Calculated properties

According to r2SCAN+rVV10, BF₇Hg₃O (space group P3, no. 143) has a formation energy per atom of -1.90 eV/atom. At the r2SCAN level, Au₂BiMg₃ (space group P4/mmm, no. 123) shows a formation energy per atom of -0.43 eV/atom. According to r2SCAN+rVV10, Ba2GaO3F (space group I4mm) has a formation energy per atom of -2.99 eV/atom. According to r2SCAN, NbP5O15 (space group P1) has a formation energy per atom of -2.28 eV/atom.